Computed values

## low-density amorphous InGaZnO4 (5.53 g/cm³), Ga atom (neighbours O at 1.76, 1.77 and 1.80 Å; nearest metal Ga at 2.94 Å; 2.39 Å from the defect) at an O vacancy (charge +2; the missing O was bonded to 1 In, 1 Ga and 2 Zn; nearest metals Ga at 2.4 Å, In at 2.5 Å, Zn at 2.5 Å, Zn at 2.8 Å and Ga at 3.2 Å)
LAK ΔSCF on r²SCAN geometries results
remark: not checked against measurements; a learned potential made the glass; without the cell's charged background, about 0.2 eV higher per unit of positive charge
Ga 2p chemical shift in binding energy, referenced to the average of all Ga sites in the defect-free film: 0.96 eV